Q: What does HSE06 give for monoclinic FrCs5H2F4 (C2/m, monoclinic) (remark: doubtful: it includes the strain energy of another functional's geometry)?
A: The E_mix (ref. Fr3HF2 and Cs3HF2, both P-3m1) is 1.510 meV/atom.